r2SCAN run on YRh6Sb4 in P-6m2 (remark: metallic, and in good metals electrons carry most of the heat) finished: Pugh ratio (K/G) = 3.39, vl = 4.84 km s⁻¹, transverse wave speed cT = 2.23 km s⁻¹, average speed of sound = 2.51 km s⁻¹, ΘD = 285 K, minimum lattice contribution to the thermal conductivity = 0.75 W m-1 K-1
r2SCAN+rVV10 run on C13H22N2O2 in P-1, triclinic finished: enthalpy of formation = -0.26 eV/atom
r2SCAN+rVV10 run on BaSb2Se4 in P21/c, monoclinic finished: average electron effective mass = 0.66 m₀
r2SCAN run on IrSbS in Pbca, orthorhombic finished: average electron effective mass = 0.70 m₀
r2SCAN run on manganese copper antimonide (MnCuSb2) in Amm2, orthorhombic finished: Mn 3d electron count per atom (filled states) = 5.6, barycentre of the filled part of the Mn 3d band referenced to the Fermi energy = -3.24 eV, Cu 3d electron count per atom (filled states) = 9.7, barycentre of the filled part of the Cu 3d band referenced to the Fermi energy = -3.37 eV, Sb 5s electron count per atom (filled states) = 1.8, barycentre of the filled part of the Sb 5s band referenced to the Fermi energy = -9.41 eV
r2SCAN run on Ca2MgCu4Si3 in P-4m2 finished: ρλ along the worst axis = 13.3 ×10⁻¹⁶ Ω m²
r2SCAN run on Cu-Au-Al compound Cu4Au2Al in I4/mmm, tetragonal finished: average Bader charge of Cu = 0.05 e, average Bader charge of Au = -1.02 e, average Bader charge of Al = 1.82 e
r2SCAN run on platinum gallium silicide (Pt8Ga2Si) in C2/m, monoclinic finished: interband imaginary permittivity ε″ at 0.5 eV = 84, interband imaginary permittivity ε″ at 0.75 eV = 58, interband imaginary permittivity ε″ at 1 eV = 50, interband imaginary permittivity ε″ at 1.25 eV = 35, interband imaginary permittivity ε″ at 1.5 eV = 30, interband imaginary permittivity ε″ at 2 eV = 23
r2SCAN run on Ca-Cu-In compound Ca3Cu2In9 in Immm, orthorhombic finished: mean Ca Bader volume = 15.5 Å3, mean Cu Bader volume = 18.9 Å3, mean In Bader volume = 27.9 Å3
r2SCAN run on CsAgPtF6 in P312 finished: average electron effective mass = 8.60 m₀
r2SCAN run on Mg-Co-Sn compound MgCoSn3 in C2/m, monoclinic finished: Co 3d electron count per atom (filled states) = 8.1, barycentre of the filled part of the Co 3d band referenced to the Fermi energy = -1.36 eV, Sn 5s electron count per atom (filled states) = 1.6, barycentre of the filled part of the Sn 5s band referenced to the Fermi energy = -7.06 eV, Sn 5p electron count per atom (filled states) = 2.7, barycentre of the filled part of the Sn 5p band referenced to the Fermi energy = -3.14 eV
r2SCAN run on MgPa2Sb2N2 in C2/m, monoclinic finished: energy above the hull (EAH) = 39 meV atom⁻¹, crystal binding energy relative to isolated atoms = 5.47 eV/atom, volumetric mass density = 8.84 g/cm3, DFT+SOC formation energy = -1.336 eV/atom